Computed values

## AlCoCuNi (Pmmm)
LDA results
net spin moment: 0.15 μB per atom